Simulation summary

We ran HSE on a Si atom (bonded to 3 N at 1.79 to 2.07 Å; 3.5 Å from the defect's centre; 6.2 Å into the amorphous Si3N4 from the other interface) at an N vacancy (charge -3; 4.6 Å into the amorphous Si3N4 from the interface) in a stack of Si₃N₄ with an overlayer of SiO₂ (remark: one small model of the interface; atoms move off their sites) and found that its silicon partial atomic charge (IAO scheme, ground state) is 0.57 e.
We ran HSE06 on r2SCAN+rVV10 geometries on monoclinic Hf₀.₅Zr₀.₅O₂, space group P21/c, with Y on 6.25% and W on 3.12% of cation sites (stress-free, one quasi-random Zr15Hf14Y2WO64 cell) (remark: not checked against measurements) and found that its calculated band gap (counting any defect levels) is 3.88 eV.
When the reaction La-O + H2 → La-H + H-O of one molecule with one La-O bond in non-crystalline La₂O₃ (at one 2.41 Å bond picked as typical, with the attacked La bonded to 7 O, and the leaving O to 3 La at angles of 104° and 122° to the bond) is calculated with PBE0-D3(BJ) on r2SCAN+rVV10 geometries (remark: barely checked against measurements; a learned potential made the glass; other bonds change too; probably about 0.2 eV too low, to judge by coupled cluster on molecules; the search is unsure in glasses with a metal; the attacked bond doesn't fully break; the product is barely a minimum), the activation energy E_a from the lowest-energy pre-reaction state at the bond is 0.41 eV.
When Al/Al(111), single adatom at a B-type step with alternating Al and Ti edge atoms is calculated with transition-state theory on PBEsol (remark: the same calculation in r2SCAN+rVV10 missed its lab check on barriers; the added element's arrangement is assumed), the downhill hop rate across the step edge, per path, 25 °C is 840000 s⁻¹, the downhill hop rate across the step edge, per path, 100 °C is 1.7e+07 s⁻¹, the downhill hop rate across the step edge, per path, 250 °C is 5.4e+08 s⁻¹ and the downhill hop rate across the step edge, per path, 400 °C is 3.7e+09 s⁻¹.